{"formula": "α-cristobalite SiO2(101) surface with 4.9 single silanol groups per nm²", "case": "Si atom (in C3H9NSi; bonded to N and C, and to O of the surface) of the adsorbed product of the step O-SiMe2(NMe2)* + H → O-SiMe(NMe2)* + CH4 (earlier: SiMe2(NMe2)2 binds at O-H and loses NMe2 as HNMe2), coverage 0.61 per nm²", "xc": "r2SCAN on r2SCAN+rVV10 geometries", "remark": "the product may have lower forms", "atoms-in-molecules (AIM) charge on Si in the ground state [e]": 2.23, "final-state Bader charge of Si, including the core-hole charge [e]": 2.03, "ground-state local spin moment of Si [μB]": 0.27, "local spin moment of Si in the presence of the core hole [μB]": 0.27, "gain in QTAIM electron population of the adsorbate due to the core hole (exaggerates the charge transfer)": 0.26}
{"formula": "bare Si(100), with buckled dimers (p(2×2))", "case": "surface Si atom (bonded to 4 Si; 1.0 Å below the adsorbate-free surface's top heavy atom; one of 2 alike) beside intact adsorbed SOCl2, coverage 0.85 per nm²", "xc": "r2SCAN on r2SCAN+rVV10 geometries", "remark": "at best metastable, as a reacted form is lower; a bond of the surface opens", "atoms-in-molecules (AIM) charge on Si in the ground state [e]": -0.15, "final-state Bader charge of Si, including the core-hole charge [e]": -1.34, "spread of the Si 2p3/2 initial-state shifts across like atoms (highest minus lowest) [eV]": 0.12}